Simulation summary

formula & symmetry & system & experiment & method & remark & result \\
\hline
Cr2O3 & R-3c & - & a = 4.961, c = 13.599 Å & DFT (PBEsol) & - & cell length a 4.842 Å; c 13.73 Å \\
ordered Ge$_{0.5}$Si$_{0.5}$O$_2$ & #14 & (0 0 1) face, 9.3 Å film & - & DFT (PBEsol) & - & VBM depth below vacuum 7.18 eV \\
Ti4HgPbC2 & P-6m2 & (11-20) surface, 7.8 Å film & - & PET-OMAD-S (machine-learned potential) & - & surface energy 2.06 J/m^2 \\
cristobalite-type boron arsenate & #82 & (1 0 0) face, 4.5 Å film & - & DFT (PBEsol) & - & mean nearest-neighbour distance 1.489 Å; slab thickness d between the centres of the outermost atoms 3.051 Å; smallest interatomic separation 1.414 Å \\
intermetallic W$_4$Mo$_2$Ir$_3$Ag$_3$ & #6 & point defect $\mathrm{Ag_{Ir}}^{0}$ (next to 2 Ag, 2 Ir, 4 Mo and 4 W), 24-atom cell, from the pure elements & - & vdW-DF & doubtful: it includes the strain energy of another functional's geometry & E$_{form}$ 2.18 eV \\
barium monosilicide & #63 & (1 0 0) face, 12.3 Å film & - & DFT (PBEsol) & - & surface energy 0.88 J/m^2 \\
rock-salt HfN & Fm-3m & (001) surface, 9.1 Å film & - & DFT (PBE) & - & average DOS within approximately ±0.2 eV of the Fermi level 0.459 states/eV per atom \\
Si$_3$C & #160 & (11$\bar{2}$0) face, 6.6 Å film & - & WC & - & vacuum work function 4.71 eV \\